Calculated properties

Formula, Space group, Case, Method, Remark, N↑ − N↓ in the atom's Voronoi cell [electrons]
HfO2, Pca21, "W on Hf's site, charge -2, spin 1, about C1 symmetry, nucleus: W with 6 O at 2.09 to 2.32 Å and 1 Hf at 2.88 Å, part of the defect and with the most spin", PBEsol on HSE06 geometries, this charge is never the stable one; the electron may be partly the host's own, 1.385